Simulation summary

Within r²SCAN on r²SCAN+rVV10 geometries, reacted MoOCl4 (split into ClMoO (on Ru) and 3 × Cl (on Ru)) on uncovered (0001) face of ruthenium (adsorption density 0.99 nm⁻²) (remark: other products may be lower) is found to have an adsorbate-modified work function of 5.16 eV.
Reacted BCl3 (split into BCl (on Mo) and 2 × Cl (on Mo)) on uncovered (110) face of molybdenum (adsorption density 0.89 nm⁻²) was studied in r²SCAN on r²SCAN+rVV10 geometries (remark: other products may be lower), where its adsorbate-modified work function equals 4.80 eV.
Reacted SiMeCl3 (split into CH3Cl2Si (on Ir) and Cl (on Ir)) on uncovered (111) face of iridium (adsorption density 0.98 nm⁻²) was studied in r²SCAN on r²SCAN+rVV10 geometries (remark: other products may be lower), where its adsorbate-modified work function equals 5.12 eV.